Computed values

| Compound | System | Theory | Remark | Result |
|---|---|---|---|---|
| SiClN(CH3)2(ads) → N(CH3)2(ads) + SiCl(ads) on δ-Ni2Si(100) with Ni termination, axes b < a < c | - | rev-vdW-DF2 | not checked against measurements | surface reaction energy ΔE, each adsorbate in its own cell 0.39 eV |
| Ru (0001), bare | reaction Ru(dmbd)(CO)3 → Ru(dmbd)(CO)2* + CO* (Ru(dmbd)(CO)3 = tricarbonyl(2,3-dimethylbutadiene)ruthenium) at a full inhibitor layer of acetylacetone (enol) (bound by Hacac → C5H7O2* + ½ H2; 2.5 per nm²), 1.57 nm² cell | rev-vdW-DF2//r2SCAN+rVV10 | not checked against measurements; the inhibitors move aside, over an unknown barrier | ΔE, separated reactants → adsorbed products -0.95 eV |
| amorphous Al2O3 surface bearing 7.2 OH groups per nm² | reaction Ru(PhEt)(Et-chd) → Ru(PhEt)* + Et-chd (Ru(PhEt)(Et-chd) = (1-ethyl-1,4-cyclohexadiene)(ethylbenzene)ruthenium), 1.11 nm² cell | optB88-vdW//r2SCAN+rVV10 | not checked against measurements; one patch of a glass that a learned potential made; the slab has a lower form | energy of the separated products relative to the separated reactants 1.56 eV |
| silicon-rich hydrogenated amorphous silicon nitride (SiN:H) with 13% H (modelled as Si52N56H16) | reaction Si-N + H2 → Si-H + H-N of one molecule with one Si-N bond, lowest found in a search over such bonds | r2SCAN on r2SCAN+rVV10 geometries | the same calculation in r2SCAN+rVV10 missed its lab check on reaction energies; the glass is a bond-switching model | reaction energy relative to the gas-phase molecule and the pristine glass (negative = exothermic) -0.64 eV |
| bare MgO(100) | etch step *OH + *OH → *O + H2O(g) (H2O forming from OH and a neighbouring OH; once the site has reacted with 2 HBr), 1.41 nm² cell | RPBE//r2SCAN+rVV10 | not checked against measurements; the initial surface may have a lower form | ΔE_rxn (to separated products) 1.24 eV; reaction energy (to the adsorbed products, before desorption) 0.52 eV |
| SiCl2N(CH3)2* → N(CH3)2* + SiCl2* on Si-terminated TaSi2(10-12) | - | RPBE//rev-vdW-DF2 | not checked against measurements | surface reaction energy ΔE, each adsorbate in its own cell 0.28 eV |
| elementary step cyclo-CH(O)CHCHCHCH* → (Cp)* + O* over Mo(110) | - | RPBE//rev-vdW-DF2 | not checked against measurements | surface reaction energy ΔE, each adsorbate in its own cell -1.65 eV |
| Co (0001), bare | reaction Hf(NMe2)4 → Hf(NMe2)3* + NMe2* (Hf(NMe2)4 = tetrakis(dimethylamido)hafnium) at a full inhibitor layer of bis(dimethylamino)dimethylsilane (bound by SiMe2(NMe2)2 → SiC6H17N2* + ½ H2; 0.7 per nm²), 1.47 nm² cell | optB88-vdW//r2SCAN+rVV10 | not checked against measurements; the inhibitors move aside, over an unknown barrier | ΔE, separated reactants → adsorbed products -2.20 eV |
| amorphous HfO2 surface bearing 6.7 OH groups per nm² | reaction Hf(NMe2)4 → HfC8H24N4(H)* (in which the surface's O-H bond parts, with what it took from the surface in brackets; Hf(NMe2)4 = tetrakis(dimethylamido)hafnium) at a full inhibitor layer of (dimethylamino)trimethylsilane (bound by SiMe3(NMe2) + H* → SiC3H9* + C2H7N; 2.5 per nm²), less one molecule per cell,, 1.19 nm² cell | optB88-vdW//r2SCAN+rVV10 | not checked against measurements; one patch of a glass that a learned potential made | ΔE, separated reactants → adsorbed products -1.70 eV |
| SiCl2F2* → SiClF2* + Cl* on the Si-terminated Mo3Si(110) surface | - | rev-vdW-DF2 | not checked against measurements | surface reaction energy ΔE, each adsorbate in its own cell -1.06 eV |
| conversion of adsorbed CH2CH and adsorbed oxygen into adsorbed CH2C and adsorbed OH on Ir(211) | - | r2SCAN+rVV10//rev-vdW-DF2 | not checked against measurements | surface reaction energy ΔE, each adsorbate in its own cell 0.06 eV |
| formation of MoNCl3* and HCl* from Mo(HCl)NCl3* on the Mo/N-terminated (001) facet of β-phase Mo2N | - | optB88-vdW//rev-vdW-DF2 | this method puts whole depositions too far uphill | surface reaction energy ΔE, each adsorbate in its own cell -0.39 eV |
| α-cristobalite SiO2(101) with 4.9 single silanols per nm² | reaction O-Zr(NMe2)3* → O-Zr(NMe2)(NMeCH2)* + HNMe2 (hydrogen transfer between ligands; following O-H* + Zr(NMe2)4 → O-Zr(NMe2)3* + HNMe2; the grafted Zr is bonded to one O and one OH of the surface), 1.63 nm² cell | RPBE//r2SCAN+rVV10 | not checked against measurements; other bonds change too | ΔE_rxn (separated products) 0.59 eV; ΔE_rxn (adsorbed products, before desorption) 0.59 eV; ΔE_des of the gaseous product 0.00 eV |
| dissociation of adsorbed CH2NH into adsorbed CHNH and H on the Al/Ir-terminated IrAl(110) surface | - | r2SCAN+rVV10//rev-vdW-DF2 | not checked against measurements | surface reaction energy ΔE, each adsorbate in its own cell -0.42 eV |
| splitting of adsorbed H2 into 2 adsorbed hydrogen atoms on the rhodium (111) surface carrying 2.5 cyclopentadienyl groups per square nanometer | 1.57 nm² cell | RPBE//rev-vdW-DF2 | not checked against measurements; an adsorbed state may be short-lived | surface reaction energy ΔE, each adsorbate in its own cell -0.65 eV |
| unpassivated (010)-oriented NiSi (Pnma axes, with b the smallest lattice constant) | reaction MoOCl4 → MoOCl3* + Cl*, 1.13 nm² cell | optB88-vdW//r2SCAN+rVV10 | not checked against measurements; a structure isn't fully relaxed; the slab has a lower form | ΔE, separated reactants → adsorbed products, annealed surface -4.19 eV |
| CCCHCH(O)O* → CHCC* + HCOO* on W(110) | - | r2SCAN+rVV10//rev-vdW-DF2 | not checked against measurements | surface reaction energy ΔE, each adsorbate in its own cell 0.07 eV |
| H-terminated Si(100)-(2×1), one H per dimer atom | etch step (*O)(*Si)(*SiH)SiH + F2(g) → (*O)(*Si)SiHF + *SiHF (F2 breaking the Si-Si dimer bond; O inserted in one of its back bonds), 1.18 nm² cell | ωB97M-V//r2SCAN+rVV10 | not checked against measurements | ΔE_rxn (separated reactants → product) -8.49 eV; reaction energy relative to the separated reactants, at the most favorable site found -8.59 eV |
| hydroxylated m-ZrO2(-111) with 4.5 bridging OH/nm² | reaction O-H* + HfCp2Cl2 → O-Hf(C5H5)Cl2* + CpH (HfCp2Cl2 = dichlorobis(cyclopentadienyl)hafnium), 1.33 nm² cell | ωB97M-V//r2SCAN+rVV10 | not checked against measurements; other bonds change too | energy of the separated products relative to the separated reactants -1.76 eV |
| H/Si(001)-(2×1), H-covered everywhere but the reaction site | reaction Si2H6(g) → SiH3* + SiH3* (dissociative adsorption; SiH3 goes to the Si atom and SiH3 to the Sn atom) at the two atoms of one dimer (bare Si and bare Sn), 2.36 nm² cell | rev-vdW-DF2//r2SCAN+rVV10 | not checked against measurements; one fragment hasn't reached its own site; other bonds change too | reaction energy ΔE, separated reactants → product -0.44 eV |
| Cl* + Si3H8* → HCl* + SiH3SiH2SiH2* on Si-terminated C54-structured TiSi2(111) | - | RPBE//rev-vdW-DF2 | not checked against measurements | surface reaction energy ΔE, each adsorbate in its own cell 0.50 eV |
| dissociation of adsorbed HCO into adsorbed CH and O on the Co/Si-terminated CoSi2(110) surface | - | rev-vdW-DF2 | not checked against measurements | surface reaction energy ΔE, each adsorbate in its own cell -1.52 eV |
| Si40O40N18C10H14 model of amorphous SiOCN with 11 at.% hydrogen | reaction Si-N + H2O → Si-OH + H-N of one molecule with one Si-N bond, at one 1.73 Å bond picked as typical, with the attacked Si bonded to 2 O, 1 N and 1 C, and the leaving N to 3 Si at angles of 116° and 118° to the bond | rev-vdW-DF2 on r2SCAN+rVV10 geometries | the same calculation in r2SCAN+rVV10 missed its lab check on reaction energies; the glass is a bond-switching model; the attacked bond doesn't fully break | reaction energy relative to the gas-phase molecule and the pristine glass (negative = exothermic) 0.94 eV |
| CH2CH* → CH2C* + H* on the Si-terminated NbSi2(10-12) surface | - | optB88-vdW//rev-vdW-DF2 | not checked against measurements | surface reaction energy ΔE, each adsorbate in its own cell -0.12 eV |
| bond cleavage in adsorbed CH2NH2 yielding CHNH2* + H* on the Mo/Si termination of tetragonal MoSi2(110) | - | RPBE//rev-vdW-DF2 | not checked against measurements | surface reaction energy ΔE, each adsorbate in its own cell 0.36 eV |
| Si(001)-(2×1), bare except at the reaction site | reaction H* + Cl* → HCl(g) (recombinative desorption) at the two atoms of one dimer (Si-H and Ge-Cl), 2.36 nm² cell | rev-vdW-DF2//r2SCAN+rVV10 | not checked against measurements | ΔE_rxn (separated products) 2.02 eV |
| amorphous MgSiO3 | reaction Si-O + HF → Si-F + H-O of one molecule with one Si-O bond, at one 1.62 Å bond picked as typical, with the attacked Si bonded to 4 O, and the leaving O to 1 Si and 2 Mg at angles of 98° and 130° to the bond | PBE0-D3(BJ) on r2SCAN+rVV10 geometries | the same calculation in r2SCAN+rVV10 missed its lab check on reaction energies; a learned potential made the glass; other bonds change too; the search is unsure in glasses with a metal | reaction energy relative to the gas-phase molecule and the pristine glass (negative = exothermic) -0.04 eV |
| Cu (100), bare | reaction HfCl4 → HfCl3* + Cl* at a full inhibitor layer of aniline (bound by aniline → C6H6N* + ½ H2; 3.9 per nm²), 1.01 nm² cell | rev-vdW-DF2//r2SCAN+rVV10 | not checked against measurements; the inhibitors move aside, over an unknown barrier | ΔE, separated reactants → adsorbed products -0.38 eV |
| otherwise clean Ge(001) 2×1 surface with one substitutional P atom dimerised with the first atom | reaction H* + H* → H2(g) (recombinative desorption) at neighbouring atoms of two dimers in one row (Ge-H and Ge-H), 2.56 nm² cell | rev-vdW-DF2//r2SCAN+rVV10 | not checked against measurements | ΔE_rxn (separated products) 0.94 eV; ΔE_rxn (adsorbed products, before desorption) 0.90 eV; ΔE_des of the gaseous product 0.04 eV |
| the reaction AlHBr* → AlH* + Br* on Al-terminated γ-TiAl(110) | - | RPBE//rev-vdW-DF2 | this method puts whole depositions too far uphill | surface reaction energy ΔE, each adsorbate in its own cell 0.21 eV |